Compound	Space group	System	Method	Remark	Result
4H-SiC	P63mc	O on C's site next to Si on C's site, in its lowest form at each charge	HSE	its two charges lie on unlike sites or axes; not checked against measurements	(2+/0) defect level above the top of the valence band 1.57 eV; pressure coefficient of the (+2/0) transition level relative to the valence band maximum 6 meV/GPa; d(E$_{C}$ − E$_{T}$)/dp, +2/0 level -4 meV/GPa
m-HfO$_{2}$	-	Si$_\text{Hf}$–Sn$_\text{Hf}$, in its lowest form at each charge	DD-r2SCAN	not checked against measurements	(+/0) defect level above the top of the valence band 1.21 eV; pressure coefficient of the (+1/0) transition level relative to the valence band maximum -2 meV/GPa; d(E$_{C}$ − E$_{T}$)/dp, +1/0 level 9 meV/GPa
corundum (Al$_{2}$O$_{3}$)	-	Y$_\text{Al}$–V$_\text{O}$, net spin 0 μB at charge +2 and 1 μB at charge +1, in a metastable form at charge +1	HISS	this method missed its lab check	(2+/+) defect level above the top of the valence band 4.40 eV; (2+/+) defect level below the bottom of the conduction band 5.04 eV
ordered In$_{0.5}$Al$_{0.5}$P	No. 115	Co$_\text{Al}$	HSE	less sure for a partly filled d or f shell; this method missed its lab check	(0/-) defect level above the top of the valence band 0.17 eV; (0/-) defect level below the bottom of the conduction band 2.10 eV
wurtzite GaN	P63mc	F on N's site next to Mn on Ga's site, in its lowest form at each charge	r²SCAN	not checked against measurements	(2+/+) defect level above the top of the valence band 0.54 eV; pressure coefficient of the (+2/+1) transition level relative to the valence band maximum 5 meV/GPa; d(E$_{C}$ − E$_{T}$)/dp, +2/+1 level 31 meV/GPa